Computed values

GaSc₄Al₂N₇ (space group I4mm, #107), +2.25% biaxial strain in the (110) plane, other dimensions held
functional: DFT (PBE)
electron effective mass: 0.26 m₀

Sr₂ScTaO₆ (space group P4/mmm, #123)
functional: r2SCAN meta-GGA
cell volume per atom: 13.4 Å3/atom

rhombohedral BTO, -4.5% uniaxial strain along [0001]
functional: PET-OMat-S (machine-learned potential)
ΔE vs. the undeformed cell: 18.90 meV atom⁻¹
stress along the uniaxial loading direction (positive for tension): -10.50 GPa

Na₂PdCrF₇ (space group Imma, #74)
functional: PBE+U
max. atomic spin moment ms: 2.880 μB